formula, space group, functional, remark, highest Γ-point phonon frequency [1/cm]
titanium monoselenide, P-6m2, r2SCAN meta-GGA, without LO-TO splitting, 286
BaPH, R3m, PET-MAD-S 1.6 (machine-learned potential), without LO-TO splitting, 2157